Computed values

Formula  Symmetry  Method  Remark  Result
BiFrCl6  R-3, #148  HSE06  -  calculated band-gap energy 2.2 eV
RhBaCl6  R-3m, #166  SevenNet-l3i5 (machine-learned potential)  -  lowest q = 0 optical phonon frequency ν_opt (minus sign if imaginary) -31.47 cm⁻¹
CuPdMg4  I422, #97  BLYP  doubtful  density of states within about 0.2 eV of the Fermi energy 0.442 states/eV per atom
HgPb2O2I2  C2/m, #12  rVV10  -  V/N 27 Å³/atom
PbAg2STe2  Cmc21, #36  r2SCAN  -  lowest q = 0 optical phonon frequency ν_opt (minus sign if imaginary) 20.27 cm⁻¹
GaIr3V2  P4/mmm, #123  TM  -  formation energy -0.5 eV/atom
TeAsBr  P3m1, #156  r²SCAN+D4  -  calculated minimum direct band gap 1.208 eV
LaRh2NiB  P4/mmm  optB88-vdW  -  V/N 15 Å³/atom
MoTaN2  P321, #150  r2SCAN  -  density of states within about 0.4 eV of the Fermi energy 0.485 states/eV per atom
PdCs2F3Cl  Amm2, #38  WC  -  formation energy -2.0 eV/atom
ZrTi3S8  P1  r2SCAN  -  crystallographic density Dx 3.647 g/cm³; mean nearest-neighbor separation 2.417 Å; cell parameter a 5.968 Å; b 6.113 Å; c-axis length 6.215 Å; average distance d_avg from Ti to the 7 nearest atoms 2.507 Å
Zn6S5Se  R3m, #160  PBEsol  -  V/N 20 Å³/atom